r2SCAN run on amorphous In-Ga-Zn oxide (In:Ga:Zn = 1:2:1), Ga atom (bonded to 4 O; 3.19 Å from the defect) at an O vacancy holding one H (charge +1; as H on metal; the missing O was bonded to 1 In, 1 Ga and 1 Zn; nearest metals Ga at 1.8 Å, Zn at 2.3 Å, In at 2.6 Å, Ga at 3.2 Å and Zn at 3.3 Å) (remark: not checked against measurements; a learned potential made the glass; without the cell's charged background, about 0.2 eV higher per unit of positive charge; with the core hole its sign may differ) finished: initial-state Ga 1s core-level binding energy shift relative to the Ga average in the defect-free film = 0.49 eV, Ga 1s BE shift (initial state only, same atom, defective minus pristine) = 0.07 eV
r2SCAN run on amorphous In-Ga-Zn oxide (In:Ga:Zn = 2:3:1), Ga atom (bonded to 4 O; 3.30 Å from the defect) at interstitial H (charge -1; as a hydroxyl; nearest metals Ga at 2.3 Å, In at 2.7 Å, In at 2.8 Å, In at 3.1 Å and Ga at 3.2 Å) (remark: not checked against measurements; a learned potential made the glass; it may ionize in a larger cell; metals trap two of the electrons, and in HSE06 such forms are almost never as stable as charge +1; without the cell's charged background, about 0.2 eV higher per unit of positive charge; with the core hole its sign may differ) finished: initial-state Ga 1s core-level binding energy shift relative to the Ga average in the defect-free film = -0.14 eV, Ga 1s BE shift (initial state only, same atom, defective minus pristine) = -0.14 eV
r2SCAN run on amorphous Ga-Zn-O with Ga:Zn = 5:1, Ga atom (bonded to 4 O; 3.81 Å from the defect) at an O vacancy with two H 2.7 and 4.2 Å away (charge +2; as one H on metal and a hydroxyl; the missing O was bonded to 3 Ga; the metals nearest to the vacant site are Ga at 2.0 Å, Ga at 2.1 Å, Ga at 2.4 Å, Ga at 2.8 Å and Ga at 3.4 Å) (remark: not checked against measurements; a learned potential made the glass; without the cell's charged background, about 0.2 eV higher per unit of positive charge; with the core hole its sign may differ) finished: initial-state Ga 1s core-level binding energy shift relative to the Ga average in the defect-free film = -0.20 eV, Ga 1s BE shift (initial state only, same atom, defective minus pristine) = -0.17 eV
r2SCAN run on melt-quenched amorphous InGaZnO4 (quench rate 3 K/ps), Ga atom (bonded to 4 O; 2.87 Å from the defect) at interstitial H (charge -1; as a hydroxyl; nearest metals Zn at 2.5 Å, In at 2.6 Å, In at 2.7 Å, In at 2.7 Å and In at 2.7 Å) (remark: not checked against measurements; a learned potential made the glass; metals trap two of the electrons, and in HSE06 such forms are almost never as stable as charge +1; includes a lasting rearrangement of the glass; without the cell's charged background, about 0.2 eV higher per unit of positive charge; with the core hole its sign may differ) finished: initial-state Ga 1s core-level binding energy shift relative to the Ga average in the defect-free film = 0.03 eV, Ga 1s BE shift (initial state only, same atom, defective minus pristine) = 0.14 eV
r2SCAN run on amorphous In-Ga oxide (In:Ga = 1:2), Ga atom (bonded to 5 O; 3.34 Å from the defect) at an O vacancy holding one H (charge -1; as H on metal; the missing O was bonded to 2 In and 1 Ga; nearest metals Ga at 1.6 Å, In at 2.4 Å, In at 2.5 Å, Ga at 3.2 Å and Ga at 3.4 Å) (remark: not checked against measurements; a learned potential made the glass; metals trap two of the electrons, and in HSE06 such forms are almost never as stable as charge +1; includes a lasting rearrangement of the glass; without the cell's charged background, about 0.2 eV higher per unit of positive charge; with the core hole its sign may differ) finished: initial-state Ga 1s core-level binding energy shift relative to the Ga average in the defect-free film = 0.09 eV, Ga 1s BE shift (initial state only, same atom, defective minus pristine) = 0.04 eV
r2SCAN run on amorphous Ga-Zn-O with Ga:Zn = 2:1, Ga atom (bonded to 4 O; 3.50 Å from the defect) at an O vacancy (charge 0; the missing O was bonded to 3 Ga; nearest metals Ga at 1.4 Å, Ga at 1.9 Å, Ga at 2.7 Å, Zn at 3.2 Å and Ga at 3.5 Å) (remark: not checked against measurements; a learned potential made the glass; with the core hole its sign may differ) finished: initial-state Ga 1s core-level binding energy shift relative to the Ga average in the defect-free film = -0.18 eV, Ga 1s BE shift (initial state only, same atom, defective minus pristine) = -0.14 eV
r2SCAN run on amorphous In-Ga-Zn oxide (In:Ga:Zn = 3:2:1), Ga atom (bonded to 4 O; 3.19 Å from the defect) at an O vacancy (charge +2; the missing O was bonded to 1 In and 2 Ga; nearest metals In at 2.2 Å, Ga at 2.4 Å, Ga at 3.2 Å, In at 3.7 Å and Ga at 3.8 Å) (remark: not checked against measurements; a learned potential made the glass; without the cell's charged background, about 0.2 eV higher per unit of positive charge; with the core hole its sign may differ) finished: initial-state Ga 1s core-level binding energy shift relative to the Ga average in the defect-free film = -0.39 eV, Ga 1s BE shift (initial state only, same atom, defective minus pristine) = 0.00 eV
r2SCAN run on a-In–Ga–Zn–O with cation ratio In:Ga:Zn = 1:3:6, Ga atom (bonded to 4 O; 2.85 Å from the defect) at an O vacancy holding one H (charge +1; as H on metal; the missing O was bonded to 1 Ga and 2 Zn; nearest metals Zn at 1.8 Å, Ga at 1.8 Å, Ga at 2.8 Å, Zn at 2.9 Å and Zn at 3.4 Å) (remark: not checked against measurements; a learned potential made the glass; without the cell's charged background, about 0.2 eV higher per unit of positive charge; with the core hole its sign may differ) finished: initial-state Ga 1s core-level binding energy shift relative to the Ga average in the defect-free film = -0.22 eV, Ga 1s BE shift (initial state only, same atom, defective minus pristine) = 0.12 eV
r2SCAN run on amorphous In-Ga-O with In:Ga = 1:5, Ga atom (bonded to 5 O; 3.38 Å from the defect) at an O vacancy (charge +2; the missing O was bonded to 3 Ga; nearest metals Ga at 2.0 Å, Ga at 2.0 Å, Ga at 2.3 Å, Ga at 2.8 Å and Ga at 3.0 Å) (remark: not checked against measurements; a learned potential made the glass; without the cell's charged background, about 0.2 eV higher per unit of positive charge; with the core hole its sign may differ) finished: initial-state Ga 1s core-level binding energy shift relative to the Ga average in the defect-free film = -0.12 eV, Ga 1s BE shift (initial state only, same atom, defective minus pristine) = 0.27 eV
r2SCAN run on Ga2O3 in the amorphous state, Ga atom (bonded to 5 O; 3.48 Å from the defect) at an O vacancy (charge +2; the missing O was bonded to 3 Ga; nearest metals Ga at 1.9 Å, Ga at 2.1 Å, Ga at 2.4 Å, Ga at 3.5 Å and Ga at 3.5 Å) (remark: not checked against measurements; a learned potential made the glass; without the cell's charged background, about 0.2 eV higher per unit of positive charge; with the core hole its sign may differ) finished: initial-state Ga 1s core-level binding energy shift relative to the Ga average in the defect-free film = -0.13 eV, Ga 1s BE shift (initial state only, same atom, defective minus pristine) = 0.26 eV
r2SCAN run on a-In–Ga–Zn–O with cation ratio In:Ga:Zn = 3:1:1, Ga atom (bonded to 5 O; 3.77 Å from the defect) at an O vacancy with one H 2.8 Å away (charge -1; as H on metal; the missing O was bonded to 3 In; the metals nearest to the vacant site are In at 1.6 Å, In at 1.8 Å, In at 2.3 Å, In at 3.2 Å and Ga at 3.6 Å) (remark: not checked against measurements; a learned potential made the glass; it may ionize in a larger cell; metals trap two of the electrons, and in HSE06 such forms are almost never as stable as charge +1; without the cell's charged background, about 0.2 eV higher per unit of positive charge; with the core hole its sign may differ) finished: initial-state Ga 1s core-level binding energy shift relative to the Ga average in the defect-free film = -0.05 eV, Ga 1s BE shift (initial state only, same atom, defective minus pristine) = -0.29 eV
r2SCAN run on amorphous In-Ga-O with In:Ga = 2:1, Ga atom (neighbours O at 1.88, 1.91, 1.96 and 2.21 Å; H at 1.56 Å; nearest metal Ga at 2.79 Å; 1.56 Å from the defect) at interstitial H (charge -1; as H on metal; nearest metals Ga at 1.6 Å, In at 2.1 Å, Ga at 3.0 Å, Ga at 3.1 Å and Ga at 3.4 Å) (remark: not checked against measurements; a learned potential made the glass; usually not the lowest form at this charge; without the cell's charged background, about 0.2 eV higher per unit of positive charge; with the core hole its sign may differ) finished: initial-state Ga 1s core-level binding energy shift relative to the Ga average in the defect-free film = -0.48 eV, Ga 1s BE shift (initial state only, same atom, defective minus pristine) = -0.43 eV